Task: estimate the HISS result for O vacancy near the amorphous HfO2/amorphous InGa3Zn2O8 interface (6.3 Å into the amorphous InGa3Zn2O8 from interface 1, at a site bonded to 2 Ga + 1 In) (remark: one site in one model; shallow levels aren't counted; a nearby site is lower; a lower state of another sort isn't counted; a lower structure may be missing).
Answer: preferred charge state for a Fermi level at the valence band top of amorphous InGa3Zn2O8 2 e and charge state of lowest formation energy at the conduction band minimum of amorphous InGa3Zn2O8 0.00 e

Task: estimate the HSE06 result for O vacancy near the amorphous Al2O3/amorphous InGa3Zn2O8 interface (2.6 Å into the amorphous InGa3Zn2O8 from interface 1, at a site bonded to 1 Ga + 2 Zn) (remark: one site in one model; shallow levels aren't counted; includes a wider rearrangement of the stack; a lower structure may be missing).
Answer: preferred charge state for a Fermi level at the valence band top of amorphous InGa3Zn2O8 2 e and charge state of lowest formation energy at the conduction band minimum of amorphous InGa3Zn2O8 0.00 e